{"compound": "TiGe₂ (001) [Fddd] on TiSi₂ (010) [Cmcm]", "method": "r2SCAN+rVV10", "work of separation [J/m²]": 3.16, "shortest distance across [Å]": 2.52, "contact potential [eV]": 0.267}
{"compound": "Cu₂SrO₂", "space_group": "#141", "system": "(100) face", "method": "DFT (r2SCAN)", "remark": "may be polar", "surface energy [J/m²]": 0.96}
{"compound": "NdB₃O₆ (101̄) [C2/c] on GaAs (100) [F4̄3m]", "method": "r2SCAN+rVV10", "work of separation [J/m²]": 0.471, "shortest distance across [Å]": 2.09, "interface dipole [eV]": -0.851}
{"compound": "I4122 CdAs2(100) on F-43m InP(111)A, fit 2", "method": "r2SCAN+rVV10", "work of separation [J/m²]": 0.867, "shortest distance across [Å]": 2.29, "interface dipole [eV]": -1.03}
{"compound": "Hf₅Te₄ (110) [I4/m] on HoS (100) [Fm3̄m]", "method": "r2SCAN+rVV10", "work of separation [J/m²]": 1.10, "shortest distance across [Å]": 2.72, "contact potential [eV]": 1.14}
{"compound": "As₂Te₃ (100) [C2/m] on LaSF (001) [P4/nmm]", "method": "r2SCAN+rVV10", "work of separation [J/m²]": 0.325, "shortest distance across [Å]": 3.38, "interface dipole [eV]": -0.347}
{"compound": "Au (111) [Fm3̄m] on CdAs₂O₆ (101̄0) [P3̄1m]", "method": "r2SCAN+rVV10", "shortest distance across [Å]": 2.45, "interface dipole [eV]": -0.788}
{"compound": "Ba₂ZrO₄ (001) [I4/mmm] on top of ScPdSb (100) [F4̄3m]", "method": "r2SCAN+rVV10 with HSE06 band edges", "valence offset (film less substrate) [eV]": -2.45, "conduction offset (film less substrate) [eV]": 1.76}
{"compound": "MnTe (0001) [P6₃/mmc] on top of Tb₂O₂Te (102) [I4/mmm], fit 2", "method": "r2SCAN+rVV10 with HSE06 band edges", "remark": "4f levels left out", "valence offset (film less substrate) [eV]": -0.732, "conduction offset (film less substrate) [eV]": -1.43}
{"compound": "Cd4OS3", "space_group": "Pmn21", "system": "(010) surface", "method": "DFT (r2SCAN)", "surface energy [J/m²]": 0.48}
{"compound": "bilayer with HfSe₂ on top of W₀.₅Mo₀.₅Se₂", "method": "r2SCAN+rVV10 with HSE06 band edges", "electron barrier from the lower sheet into the upper [eV]": -1.04}
{"compound": "TiAl₃ (101) [I4/mmm] on LaOS (110) [Cmce]", "method": "r2SCAN+rVV10", "remark": "this method failed a lab check: work of separation", "work of separation [J/m²]": 2.11}
{"compound": "P4/nmm BaHfN2(001) on Fd-3m Ge(100)", "method": "r2SCAN+rVV10", "shortest distance across [Å]": 2.00, "interface dipole [eV]": -4.74}
{"compound": "Gd₂Ti₂O₇ (100) [Fd3̄m] on top of SrO (100) [Fm3̄m]", "method": "r2SCAN+rVV10 with HSE06 band edges", "remark": "4f levels left out", "valence offset (film less substrate) [eV]": -0.680, "conduction offset (film less substrate) [eV]": -0.964}
{"compound": "Si (110) covered by CaGe", "method": "r2SCAN with HSE06 band edges", "electron barrier [eV]": 0.739, "hole barrier [eV]": 0.380}
{"compound": "HoMg (110) [Pm3̄m] on SrIn₂O₄ (101) [Pnma]", "method": "r2SCAN+rVV10", "remark": "this method failed a lab check: work of separation", "work of separation [J/m²]": 2.86}